Co3NiHf4 [Im-3m] by PET-OMat-S (machine-learned potential) -> longitudinal wave velocity of the polycrystalline aggregate 4.069 km/s, speed of sound (shear waves, polycrystal) 1.908 km/s, elastic Debye temperature θD 255.2 K
CsCl-type nickel monosilicide by DFT (LDA) -> calculated energy band gap 0.0 eV [lab value: NiSi (Pnma): band gap 0 eV (metallic, no gap)]
Ge3N8Si3 [Imm2], +1% (001) biaxial strain by DFT-r2SCAN -> calculated smallest direct gap 2.663 eV
Cd3In [Immm], +1.6% axial strain in the [100] direction by PBEsol+D3(BJ) -> V/N 21 A^3/atom
CrFeCo4Ge2 [R-3m], -2% biaxial strain in the (0001) plane by PET-OMat-S (machine-learned potential) -> V/N 12 A^3/atom
wurtzite GaN [P63mc], +1.5% biaxial strain in the (0001) plane, other dimensions held by r2SCAN+D3(BJ)-ATM -> harmonic mean of the directional hole effective masses 0.420 m_e, E_strain 7.703 meV atom⁻¹, direction-averaged in-plane stress σip (positive for tension) 7.041 GPa [lab value: unstrained GaN (hexagonal, P63mc): hole mass 0.8 m_e (300 K)]
Hg2Zn2S3Se [P3m1] by DFT-r2SCAN -> incompressibility 63 GPa
spinel CdCr2O4 [Fd-3m], no spin by DFT-PBEsol -> unit cell dimension a 8.475 Å, density 6.119 g cm⁻³, mean nearest-neighbour (NN) spacing 1.989 Å [lab value: CdCr2O4 (Fd-3m): density 5790 kg/m³; CdCr2O4 (spinel structure, Fd-3m): a = 8.57 Å]